ZrNiSb in P6_3mc; DFT (r2SCAN); resistivity from phonons at 300 K (in the basal plane) 86.22 μΩ cm; resistivity from phonons at 300 K (along c) 15.56 μΩ cm; electron-phonon coupling constant λ 0.237; electrons' mean free path at 300 K 7.622 nm
LaPt2Sn in R-3m, constrained to the LaPt2Ga lattice; hybrid DFT (HSE06); density of states within about 0.2 eV of the Fermi level 0.482 states/eV per atom; mean Fermi velocity 6.902 10⁵ m/s
HfSeTe in P3m1; r2SCAN+rVV10; lowest optical phonon at the zone centre (negative if imaginary) 91.35 cm⁻¹
Ta2Li in P21/m; DFT (r2SCAN); mean distance from the Li site to its 12 nearest neighbours 3.034 Å
Ti4N3O in Cmmm; DFT (PBEsol); density of states within about 0.2 eV of the Fermi level 0.388 states/eV per atom
KTl2TaO4 in Cm; DFT (PBEsol); hole mass (harmonic mean over directions) 1.246 m_e; shear modulus (Hill average) 7.60 GPa; Young's modulus (Hill average) 20.41 GPa; Poisson's ratio (Hill average) 0.342; longitudinal speed of sound in a polycrystal 2.150 km/s
carbon ditelluride (CTe2) in Pa-3, under 3 GPa; rev-vdW-DF2; volume 29.7 Å³/atom
BaCaCuGa in R3m; DFT (r2SCAN); volume 32.8 Å³/atom
GaB2P3 in P3m1, +1.6% biaxial strain in the (0001) plane; hybrid DFT (HSE06); calculated smallest direct gap 1.943 eV; energy relative to the unstrained cell 6.842 meV/atom; mean in-plane stress, positive in tension 4.655 GPa
LaMoN3 in Pmc2_1, +0.8% axial strain in the [010] direction; DFT (PBEsol) (remark: doubtful); mean electronic relative permittivity 14.71; long-wavelength refractive index (mean over directions) 3.835
Hg3Sn2Se4Te in R3m; DFT (r2SCAN); density 8.221 g/cm³; lattice constant a 4.204 Å; lattice constant c 50.78 Å; mean distance from the Hg site to its 6 nearest neighbours 2.963 Å
BaRh2Sn in R-3m; DFT (r2SCAN); volume 25.3 Å³/atom